DFT results

| Compound | Space group | Case | observed | Method | Remark | Result |
|---|---|---|---|---|---|---|
| Cu3Co3Te2O12(211) surface | No. 199 | - | - | r²SCAN+U | may be polar | surface energy 1.26 J/m² |
| MgInGaS4 | No. 91 | - | - | r²SCAN+rVV10 | - | bulk modulus 83 GPa |
| Pb3TiO5 | No. 59 | - | - | DFT (r2SCAN) | - | volume 16.8 Å³ per atom |
| CaBi2S4 | No. 166 | - | - | HSE06+D3 | - | calculated band gap 1.71 eV |
| La24Ti11GeO60 | No. 6 | - | - | hybrid DFT (HSE06) | - | calculated band gap with spin-orbit coupling 5.11 eV |
| Cs2Mg3SnP4 | P-3m1 | - | - | hybrid DFT (HSE06) | - | volume 27.9 Å³ per atom |
| Zn2Mn2Nb2O9 | No. 165 | - | - | DFT (r2SCAN) | - | net magnetic moment 0.00 μB per atom |
| Zn8AlSi7Sb16(105) surface | No. 82 | - | - | DFT (r2SCAN) | - | surface energy 0.65 J/m² |
| Rh6AgGa5 | No. 65 | - | - | DFT (r2SCAN) | - | bulk modulus 205 GPa |
| Ag2HgSnTe4 | No. 121 | - | - | hybrid DFT (HSE06) | - | calculated least direct gap 0.27 eV |
| RhAsTe | No. 198 | - | - | r²SCAN+rVV10 | - | net magnetic moment 0.00 μB per atom |
| YWN2(10-10) surface | No. 194 | - | - | DFT (r2SCAN) | - | work function 2.60 eV |
| trisodium oxybromide antiperovskite | - | - | - | DFT (r2SCAN) | - | shear modulus 25 GPa; Young's modulus 62 GPa |
| CuZnAuSnSe4(211) surface | No. 82 | - | - | r²SCAN+rVV10 | - | surface energy 0.46 J/m² |
| ordered CsSe0.5S0.5 | No. 44 | - | - | DFT (r2SCAN) | - | calculated band gap 1.82 eV |
| Ta2GaC MAX phase | P63/mmc | - | - | RPBE | - | adsorption energy of H by RPBE -0.98 eV; adsorption energy of N by RPBE -2.14 eV; adsorption energy of H less that of N by RPBE 1.161 eV |
| Fe4In | No. 87 | - | - | DFT (r2SCAN) | - | density 8.27 g/cm³; energy above competing phases 155 meV/atom; cohesive energy 4.06 eV/atom; states at Fermi level 0.61 per eV per atom |
| Ca7FeTa32O88 | C2 | - | - | DFT (r2SCAN) | the magnetic order is undecided | net magnetic moment 0.03 μB per atom |
| Mg3CdSe4 | P-43m | K on Mg's site | - | the study of a defect (r²SCAN+rVV10, against HSE06's band edges, with one trapped carrier's self-interaction removed) | - | defect's formation energy in mid-gap, under the growth that favours it 1.60 eV |
| CuZn2GaTe4 | No. 121 | - | - | r²SCAN+rVV10 | - | surface energy of the lowest termination of (001) 0.504 J/m² |
| hexagonal Li2O2 | P63/mmc | - | formation enthalpy = -1.639 eV/atom (298 K) | r²SCAN+rVV10 | - | formation energy -1.57 eV per atom |
| CsBiSiS4(100) surface | No. 14 | - | - | r²SCAN+rVV10 | - | surface energy 0.25 J/m² |
| AsO2 (arsenic dioxide) | No. 62 | - | - | r²SCAN+rVV10 | - | density 4.42 g/cm³; energy above competing phases -6 meV/atom; cohesive energy 4.20 eV/atom |
| rock salt hafnium carbide(100) surface | - | - | - | RPBE | - | adsorption energy of whole H2O in RPBE -0.37 eV |